Calculated properties

| Compound | Space group | System | Functional | Remark | Result |
|---|---|---|---|---|---|
| diamond-cubic germanium | - | V_Ge-P_Ge complex, at the measured lattice, charge -2, spin 1/2, about Cs symmetry, nucleus: Ge with 4 Ge at 2.46 to 2.51 Å, 4.43 Å from the atom with the most spin, mean of 2 alike | r2SCAN on HSE06 geometries | probably depends on the cell's size; sensitive to the k-mesh | net spin on the atom (in its Voronoi cell) 0.016 electrons |
| zinc-blende GaP | F-43m | Te on P's site next to a vacancy of P, charge +1, spin 1/2, about C1 symmetry, nucleus: Te with 4 Ga at 2.62 to 2.89 Å, part of the defect, 4.24 Å from the atom with the most spin | HSE06 | this charge is never the stable one | net spin on the atom (in its Voronoi cell) 0.011 electrons; net s spin on the atom (in its PAW sphere) 0.002 electrons; net p spin on the atom (in its PAW sphere) 0.008 electrons |
| 4H-silicon carbide | - | C_i-C_Si complex, 4H polytype, charge +1, spin 1/2, on the quasi-cubic site of Si, about Cs symmetry, nucleus: Si with 4 C at 1.86 to 1.89 Å, 2.6 Å from the atom with the most spin, mean of 2 alike | PBEsol on HSE06 geometries | - | net spin on the atom (in its Voronoi cell) 0.029 electrons |
| monoclinic hafnia | P21/c | Pd_Hf, charge -3, spin 1/2, about C1 symmetry, nucleus: Hf with 7 O at 1.95 to 2.29 Å, 3.67 Å from the atom with the most spin | PBEsol on HSE06 geometries | - | net spin on the atom (in its Voronoi cell) 0.011 electrons |